{"formula": "zincblende GaP", "case": "Ga vacancy defect, charge 0, spin 3/2, about Td symmetry, nucleus: P with 4 Ga at 2.36 to 2.38 Å, 3.9 Å from the atom with the most spin, mean of 12 alike", "xc": "DD-PBE0 on HSE06 geometries", "remark": "the isotropic part lacks core polarization", "isotropic ³¹P hyperfine coupling a [MHz]": 10.2, "axial ³¹P hyperfine coupling b (A∥ = a + 2b) [MHz]": 5.57}
{"formula": "zinc-blende InP", "sg": "F-43m", "case": "vacancy of In next to a vacancy of P, charge +1, spin 1/2, about Cs symmetry, nucleus: P with 3 In at 2.55 to 2.56 Å, with the most spin", "xc": "DD-PBE0 on HSE06 geometries", "remark": "the isotropic part lacks core polarization", "isotropic ³¹P hyperfine coupling a [MHz]": 230, "axial ³¹P hyperfine coupling b (A∥ = a + 2b) [MHz]": 213}
{"formula": "alpha-quartz SiO₂", "sg": "P3₂21, no. 154", "case": "complex of P substituting for Si and Ge substituting for Si, charge 0, spin 1/2, about C1 symmetry, nucleus: P with 4 O at 1.49 to 1.55 Å, part of the defect, 3.17 Å from the atom with the most spin", "xc": "HSE06 hybrid DFT", "remark": "this charge is never the stable one; the isotropic part lacks core polarization", "isotropic ³¹P hyperfine coupling a [MHz]": 8.15, "axial ³¹P hyperfine coupling b (A∥ = a + 2b) [MHz]": 5.04}
{"formula": "4H-SiC", "sg": "P6₃mc, no. 186", "case": "complex of a C vacancy defect and P substituting for Si, 4H polytype, charge +2, spin 1/2, on the quasi-cubic site of C and the quasi-cubic site of Si, about C3v symmetry, nucleus: P with 3 C at 1.81 Å, part of the defect and with the most spin", "xc": "DD-PBE0 on HSE06 geometries", "remark": "the isotropic part lacks core polarization", "isotropic ³¹P hyperfine coupling a [MHz]": 987, "axial ³¹P hyperfine coupling b (A∥ = a + 2b) [MHz]": 141}